| compound | space group | functional | remark | result |
|---|---|---|---|---|
| ordered VMo0.5W0.5O5 | P-4 | rVV10 | not the ground state; doubtful: the gap is so narrow that the bands may be inverted | harmonic mean of the directional hole effective masses 2.765 m_0 |
| PbFe2I6 | C2/m | r²SCAN+rVV10 | doubtful | harmonic mean of the directional hole effective masses 3.451 m_0 |
| Sn2CN4 | Aea2 | DFT-r2SCAN | doubtful | harmonic mean of the directional hole effective masses 2.748 m_0 |
| BaCu2SiTe3Se | Cm | DFT-r2SCAN | - | harmonic mean of the directional hole effective masses 0.507 m_0 |
| ordered In0.5Ga0.5Se | Cc | DFT-r2SCAN | - | harmonic mean of the directional hole effective masses 0.482 m_0; maximum zone-centre phonon frequency ω_max of the modelled cell 263.6 1/cm |
| LiSiNO | R3m | DFT (LDA) | doubtful | harmonic mean of the directional hole effective masses 1.703 m_0 |
| Fr2CsH3 | I4/mmm | DFT-r2SCAN | - | harmonic mean of the directional hole effective masses 0.663 m_0 |
| Sr2Na2AsPO8 | Amm2 | r²SCAN+D3(BJ) | - | harmonic mean of the directional hole effective masses 3.170 m_0 |
| PbZn3Se2Te2 | R3m | DFT-PBEsol | - | harmonic mean of the directional hole effective masses 0.374 m_0 |
| InSbS | P21/m | DFT-PBEsol | - | harmonic mean of the directional hole effective masses 0.439 m_0; Hill shear modulus 19.03 GPa; isotropic Young's modulus in the Voigt–Reuss–Hill (VRH) scheme 47.21 GPa; Poisson's ratio ν_H in the Hill approximation 0.241; speed of sound (longitudinal, polycrystalline) 3.152 km s⁻¹ |
| BaHfS3 | C2/m | M11-L | - | harmonic mean of the directional hole effective masses 0.639 m_0 |
| Mg2BiSbO6 | R-3 | PBEsol+U+D3(BJ) | - | harmonic mean of the directional hole effective masses 2.158 m_0; Hill shear modulus 78.63 GPa; isotropic Young's modulus in the Voigt–Reuss–Hill (VRH) scheme 201.0 GPa; elastic constant C11 266.9 GPa; elastic constant C12 103.6 GPa |
| CaGeF6 | R-3m | DFT-PBEsol | - | harmonic mean of the directional hole effective masses 2.621 m_0; energy relative to the R-3 phase 82.82 meV atom⁻¹ |
| HgIn4As4Se | R3m | DFT-HSE06 | doubtful: the gap is so narrow that the bands may be inverted | harmonic mean of the directional hole effective masses 0.070 m_0 |
| ordered Mg0.75Hg0.25Se | R-3m | PBEsol+D3(BJ) | - | harmonic mean of the directional hole effective masses 0.462 m_0 |
| SrCaSnO4 | Pmc2_1 | DFT-HSE06 | doubtful | harmonic mean of the directional hole effective masses 2.558 m_0 |